Computed values

Calculations on a (11-20)-oriented surface of SrW6Br6Cl8 in R-3 with DFT-r2SCAN yield a surface energy γ of 0.19 J m-2. With DFT-r2SCAN, we obtain for a (101)-oriented surface of RbCuGeS3 in P4cc a surface energy γ of 0.29 J m-2. With DFT-r2SCAN, we obtain for the (131) surface of Co3P in Cmcm a surface energy γ of 1.88 J m-2. Calculations on a (001)-oriented surface of Sn17Te7S24Cl20 in P1 with r2SCAN+rVV10 yield a surface energy γ of 0.09 J m-2. With DFT-r2SCAN, we obtain for a (001)-oriented surface of Hf3ZrB6 (hafnium zirconium boride) in Amm2 a surface energy γ of 2.25 J m-2. With DFT-r2SCAN, we obtain for a (30-4)-oriented surface of Pt5SbSe3 in Pc a surface energy γ of 0.93 J m-2. Calculations on a (01-12)-oriented surface of Au6SnGe3Si6P12 in R3m with DFT-r2SCAN (remark: may be polar) yield a surface energy γ of 0.89 J m-2. With DFT-r2SCAN, we obtain for a (110)-oriented surface of LiBaAgSiTe4 in I-4 a surface energy γ of 0.36 J m-2. Calculations on the (100) surface of Ba2SnSbO6 in I4/mmm with r2SCAN+rVV10 yield a surface energy γ of 1.01 J m-2. With r2SCAN+rVV10, we obtain for a (0001)-oriented surface of MoAs2Te2 in P63/mmc a surface energy γ of 0.15 J m-2. With DFT-r2SCAN, we obtain for a (11-20)-oriented surface of Zr2Co2GeTe in R3m (non-spin-polarized) a surface energy γ of 1.89 J m-2. Calculations on a (10-10)-oriented surface of Mn-Ni-Zn compound Mn3Ni2Zn in P-3m1 with DFT-r2SCAN yield a surface energy γ of 1.80 J m-2. With DFT-r2SCAN, we obtain for the (4-3-11) surface of ZrNb6 in R-3 a surface energy γ of 2.17 J m-2. With r2SCAN+rVV10, we obtain for a (100)-oriented surface of Rb2BrCl5 in Pmc21 a surface energy γ of 0.18 J m-2. Calculations on the (01-12) surface of Mn4AlSi3 in R3 with DFT-r2SCAN yield a surface energy γ of 1.81 J m-2. Calculations on a (110)-oriented surface of Nb-Co-Sn compound NbCoSn in F-43m (non-spin-polarized) with DFT-r2SCAN yield a surface energy γ of 2.29 J m-2.